Computed values

crystal & system & functional & remark & relative energy with respect to the wurtzite phase [meV per formula unit] \\
\hline
zinc blende BeO with Mg on 25% of the cation sites & stress-free, one quasi-random Be36Mg12O48 cell & LDA & not checked against measurements & 49.0 \\
layered hexagonal AlN alloyed with Zn and Ge (12.5% and 12.5% of the cation sublattice, respectively), flat layers imposed & zero stress, one Al36Zn6Ge6N48 special quasirandom structure (SQS) & r2SCAN+rVV10 & not checked against measurements & 297.9 \\
layered hexagonal (held flat) Al0.75Sc0.25N with Mg on 8.33% of the cation sites and Zr on 8.33% of the cation sites & stress-free, one quasi-random Al28Sc12Zr4Mg4N48 cell & LDA & not checked against measurements & 11.0 \\
calcium and tin co-doped zinc blende AlN, 25 at.% Ca and 25 at.% Sn on the cation sublattice & zero stress, one Al24Ca12Sn12N48 special quasirandom structure (SQS) & r2SCAN+rVV10 & not checked against measurements & 75.6 \\
BeO with 25% cation-site Zn doping in the layered-hexagonal (h-BN-type) phase, layers held planar & zero stress, one Be36Zn12O48 special quasirandom structure (SQS) & PBEsol & not checked against measurements & 262.0 \\
layered hexagonal (held flat) AlN with Be on 12.5% of the cation sites and Ge on 12.5% of the cation sites & stress-free, one quasi-random Al36Be6Ge6N48 cell & HSE06 on r2SCAN+rVV10 geometries & not checked against measurements & 289.5 \\
rocksalt-structured GaN with 12.5% of its cation sites taken by Zn and 12.5% by Ge & zero stress, one Ga36Zn6Ge6N48 special quasirandom structure (SQS) & r2SCAN+rVV10 & this method missed its lab check & 812.3 \\
rock salt Al0.75Sc0.25N with Zn on 8.33% of the cation sites and Zr on 8.33% of the cation sites & stress-free, one quasi-random Al28Sc12Zr4Zn4N48 cell & r2SCAN & the same calculation in r2SCAN+rVV10 missed its lab check & 156.2 \\